Calculated properties

Compound	Space group	Case	Theory	Remark	Result
Cd₂Li₁₄Mg₄Si₇Te₂₈Zn	I-4, tetragonal	(107) surface plane	DFT-r2SCAN	may be polar	surface energy per unit area 0.36 J/m2
CdSTeZn	Cc, monoclinic	-	DFT-r2SCAN	-	κ_lat along the a axis at 300 K from the phonon Boltzmann equation in r2SCAN 6.18 W/(m K); lattice thermal conductivity along the b axis at 300 K (BTE, r2SCAN) 5.91 W/(m K); c-axis phonon thermal conductivity κph at T = 300 K (Boltzmann transport equation, r²SCAN meta-GGA) 6.27 W/(m K); phonon mean-free-path at a normalised accumulated thermal conductivity of 0.5 at 300 K (Peierls–Boltzmann equation, r²SCAN) 153.2 nm; direction-averaged phonon thermal conductivity of the isotopically pure crystal at 300 K from the Boltzmann transport equation with r2SCAN 6.34 W/(m K); τ_4ph⁻¹/τ_tot⁻¹ for heat-carrying modes (r2SCAN-BTE, T = 300 K) 17.3 %